DFT results

S diffusing interstitially in Ni$_{2}$Al$_{3}$ (P$\bar{3}$m1) (at rest S takes a site of Ni and pushes that atom out, in the slowest direction, along [001]) was studied in RPBE + harmonic transition-state theory on rescaled r²SCAN geometries and vibrations (remark: not checked against measurements; the lowest interstitial has a host atom off its site, which may take a high barrier to reach; in the undisturbed crystal it would dissolve less, bind to vacancies more strongly and perhaps move faster; one saddle of the network is mostly a move of host atoms, with an assumed prefactor; reaching this path from the most stable site may cost more), where its log10 of the diffusivity in m²/s (100 °C) equals -39.3, its log10 of the diffusivity in m²/s (400 °C) equals -24.4, its log10 of the diffusivity in m²/s (800 °C) equals -17.6, its activation energy of diffusion (Arrhenius slope at 400 °C) equals 2.46 eV and its log10 of the diffusion prefactor D0 in m²/s (400 °C) equals -6.1.